At the B2GP-PLYP-D3(BJ)//ωB97X-D3(BJ) level, the gas-phase dissociative ionization e⁻ + GaMe2(iBu) → GaMe2⁺ + iBu + 2 e⁻ (remark: not checked against measurements) shows an E_th (thermochemical, 0 K) of 8.96 eV. According to ωB97M-V//ωB97X-D3(BJ), the gas-phase ion-pair formation e⁻ + GeMe(NH2)2 → GeMe(NH2)⁺ + NH2⁻ + e⁻ (remark: not checked against measurements) has an E_th (thermochemical, 0 K) of 9.32 eV. At the ωB97M-V//ωB97X-D3(BJ) level, free-electron attachment to vapor-phase CH₂FCHF₂ releasing one hydrogen atom and leaving CHF₂CHF⁻ as a loosely bound adduct of its fragments (parent molecule: 1,1,2-trifluoroethane) (remark: not checked against measurements) shows an E_th (thermochemical, 0 K) of 2.40 eV. At the CCSD(T)//ωB97X-D3(BJ) level, the gas-phase dissociative electron attachment e⁻ + TeH(iPr) → Te(iPr)⁻ + H (remark: not checked against measurements) shows an E_th (thermochemical, 0 K) of 0.93 eV. According to r²SCAN-D4//ωB97X-D3(BJ), Cl atom elimination from B₂Cl₄ upon gas-phase electron capture to leave the BCl₂BCl⁻ anion (parent molecule: diboron tetrachloride) (remark: not checked against measurements; a ground state's spin is unsure) has an E_th (thermochemical, 0 K) of 3.29 eV. At the PBE0-D3(BJ)//ωB97X-D3(BJ) level, the dissociative (e,2e) reaction of gas-phase SnCl₃Br leading to neutral SnCl₃ and the Br⁺ ion (remark: not checked against measurements) shows an E_th (thermochemical, 0 K) of 14.73 eV. At the ωB97M-V//ωB97X-D3(BJ) level, the gas-phase dissociative ionization e⁻ + Si(CF3)Cl2 → SiCl2 + CF3⁺ + 2 e⁻ (remark: not checked against measurements) shows an E_th (thermochemical, 0 K) of 10.53 eV. According to PBE0-D3(BJ)//ωB97X-D3(BJ), the gas-phase DEA reaction SiFBr + e⁻ → SiF + Br⁻ (remark: not checked against measurements) has an E_th (thermochemical, 0 K) of 0.65 eV. At the B2GP-PLYP-D3(BJ)//ωB97X-D3(BJ) level, dissociative attachment of an electron to an isolated Sn(SH) molecule yielding SH⁻ and atomic Sn (remark: not checked against measurements; an atom's spin-orbit lowering may be too small) shows an E_th (thermochemical, 0 K) of 0.81 eV. According to B2GP-PLYP-D3(BJ)//ωB97X-D3(BJ), the gas-phase dissociative electron attachment e⁻ + VCl3(NCO) → VCl2(NCO)⁻ + Cl (remark: not checked against measurements) has an E_th (thermochemical, 0 K) of 0.37 eV. According to ωB97M-V//ωB97X-D3(BJ), the gas-phase dissociative electron attachment e⁻ + TaMeCl3 → TaCl3⁻ + CH3 (remark: not checked against measurements; a ground state's spin is unsure) has an E_th (thermochemical, 0 K) of 1.52 eV. According to ωB97M-V//ωB97X-D3(BJ), the dissociative (e,2e) reaction of gas-phase AsOBr₃ leading to neutral AsOBr₂ and the Br⁺ ion (remark: not checked against measurements) has an E_th (thermochemical, 0 K) of 13.80 eV. According to B2GP-PLYP-D3(BJ)//ωB97X-D3(BJ), the gas-phase dissociative electron attachment e⁻ + SnMe(NMe2)2 → Sn(NMe2)2⁻ + CH3 (remark: not checked against measurements) has an E_th (thermochemical, 0 K) of 0.44 eV. At the CCSD(T)//ωB97X-D3(BJ) level, the dissociative (e,2e) reaction of gas-phase AuBr₃ leading to neutral AuBr₂ and the Br⁺ ion (remark: not checked against measurements; includes a large, rough spin-orbit shift) shows an E_th (thermochemical, 0 K) of 12.60 eV. According to B2GP-PLYP-D3(BJ)//ωB97X-D3(BJ), the gas-phase ion-pair formation e⁻ + SiCl3(NHtBu) → SiCl3⁻ + NHtBu⁺ (rearranged) + e⁻ (remark: not checked against measurements) has an E_th (thermochemical, 0 K) of 6.55 eV. At the r²SCAN-D4//ωB97X-D3(BJ) level, the gas-phase dissociative electron attachment e⁻ + Co(O)H → CoH⁻ + O (remark: not checked against measurements; a ground state's spin is unsure) shows an E_th (thermochemical, 0 K) of 3.67 eV.